Crystal, System, Functional, Remark, Result
single layer of NbOI2-structured TaOClI with Cl and I alternating on the bridging sites and the metal atoms paired across Cl, "polar initial guess, then relaxed", r²SCAN+rVV10, not checked against measurements; it has no polar well, Ta-O distance for Ta with 6 neighbors 1.93 angstrom; Ta-Cl distance for Ta with 6 neighbors 2.44 angstrom; Ta-I distance for Ta with 6 neighbors 2.87 angstrom
the first intermediate in the aqueous cleavage of the Ta-O bond of TaO(OH)2-OTaO(OH)2 (a cluster model of Ta2O5) by H3PO4, "6 further explicit waters, etchant at 1 mol/L, a path on which the metal first binds the new group; at this point: with the bond whole and a new group other than water on the metal", B3LYP-D4/C-PCM, -, d(Ta–O) for the bond to the leaving group 1.996 angstrom